Computed values

C2/m Ga2O3(100) on F-43m BeTe(110) / r2SCAN+rVV10 / work of separation: 0.294 J/m² / shortest distance across: 1.62 Å / interface dipole: -0.551 eV
WTe$_{3}$O$_{12}$ (R$\bar{3}$c) / r2SCAN+rVV10 / bulk modulus: 106 GPa
Pnma HfSi(110) on P63mc AlN(10-10), fit 2 / r2SCAN+rVV10 (remark: this method failed a lab check: work of separation) / work of separation: 2.13 J/m²
AlSb(100) covered by WSi$_{2}$(001), coincidence cell 2 / r2SCAN+rVV10 with HSE06 band edges (remark: this method failed a lab check: a barrier's change between two metals on one substrate) / electron barrier: 1.18 eV / hole barrier: 0.372 eV
Ba$_{2}$BiSbO$_{6}$(0001) covered by cubic HfO$_{2}$(111) / r2SCAN+rVV10 with HSE06 band edges / valence offset (film less substrate): -3.91 eV / conduction offset (film less substrate): -1.18 eV
interface of In$_{x}$Ga$_{1-x}$As (x = 0.25) with In$_{x}$Al$_{1-x}$P (x = 0.5), strained to In$_{0.25}$Ga$_{0.75}$As (001) / HSE06+SOC / electron barrier from the first layer into the second: 0.457 eV / hole barrier from the first layer into the second: 0.693 eV / calculated first layer's gap: 0.883 eV / calculated second layer's gap: 2.03 eV
hexagonal Si$_{3}$N$_{4}$(10$\bar{1}$0)/GaAs(110) interface / r2SCAN+rVV10 / work of separation: 1.53 J/m² / shortest distance across: 1.92 Å / interface dipole: 1.86 eV
Hf$_{10}$NiSnSb$_{4}$ (I422) / r²SCAN / net moment: 0.0 μB per atom
2D heterostructure WTe$_{2}$/MoSSe / HSE06 with r2SCAN's spin-orbit shift / calculated lower sheet's gap: 1.94 eV / calculated upper sheet's gap: 1.14 eV
CuBS$_{2}$(103) covered by trigonal GeO$_{2}$(10$\bar{1}$0) / r2SCAN+rVV10 with HSE06 band edges / valence offset (film less substrate): -2.32 eV / conduction offset (film less substrate): 0.371 eV
Ti$_{5}$Si$_{3}$(0001)/ZnSb(001) interface / r2SCAN+rVV10 (remark: this method failed a lab check: work of separation) / work of separation: 2.34 J/m²
R-3m PtCoO2(01-12) on F-43m ZnS(110), fit 3 / r2SCAN+rVV10 / shortest distance across: 2.05 Å / interface dipole: -0.0427 eV
In(110)/HgCdO$_{2}$(100) interface / r2SCAN+rVV10 / shortest distance across: 2.20 Å / interface dipole: -0.404 eV
CsPbF$_{3}$(100) covered by KBr(100) / r2SCAN+rVV10 with HSE06 band edges / valence offset (film less substrate): -1.48 eV / conduction offset (film less substrate): 1.28 eV
(010)-oriented Lu$_{2}$Hf$_{4}$Ga$_{3}$C$_{3}$ surface (Cmcm) / r²SCAN (remark: perhaps lowered by a distortion) / surface energy: 1.8 J/m²
BaAcFe2O5 (P4/mmm) / r²SCAN / net moment: 0.0 μB per atom